According to r²SCAN shifted to the HSE06 gap, PbSnF6 in No. 148 has a refractive index in the long-wavelength limit of 1.55, an optical permittivity ε_opt of 2.40, a refractive index at a wavelength of 589 nm of 1.57, a birefringence Δn at long wavelengths of 0.013, a birefringence Δn at 589 nm of 0.013 and a νd of 45.